When Cd_In (site 3 of 3) in Sr-Au-In compound Sr2AuIn3 (Cm, monoclinic) (1 in 12) is calculated with r2SCAN meta-GGA, the ΔE_sub is 0.32 eV.

When Sb substituting for As in LaAsO4 (I41/a) (1 in 10) is calculated with GGA-PBEsol (remark: doubtful: two programs disagree under PBEsol), the ΔE_sub is 0.60 eV.